* SnV₄Ta₃ [P4/mmm]: r2SCAN heat of formation -0.08 eV atom⁻¹
* Al₂ZnAg₃ [Imma]: r2SCAN L* value 89, redness (a*) 1, b* value 4, CIELAB chroma 4
* Ta₃Te₄Se₂ [C2/m]: r2SCAN+rVV10 nearest-neighbour Ta–Se distance 2.54 Å, nearest-neighbour Ta–Te distance 2.67 Å
* InPd₂Y₂ [Immm]: r2SCAN ε1 at 633 nm -5.6, imaginary part of the dielectric function at 633 nm 13
* In₅Pd₄Ba₂ [Fmmm]: r2SCAN average Bader charge of Ba 1.28 e, average Bader charge of Pd -0.88 e, average Bader charge of In 0.19 e
* InCuTi [P6₃/mmc]: r2SCAN mean Ti spin moment together with the spin it induces in its surroundings 0.88 μ_B
* Ba2Cu2ZrSe5 [C2/m]: r2SCAN + SOC magnitude of the valence-band spin splitting 0.00 meV, valence-band spin-splitting constant 0.00 eV Å, SOC-induced conduction-band spin splitting 0.00 meV, spin-splitting parameter α of the conduction band 0.00 eV Å
* ordered La₃In₀.₈Al₀.₂ [P4/mmm]: r2SCAN G 21.8 GPa, elastic modulus 54.6 GPa, Poisson's ratio σ 0.25, volumetric mass density 6.59 g cm⁻³, B 36.8 GPa, Ranganathan–Ostoja-Starzewski anisotropy index 0.17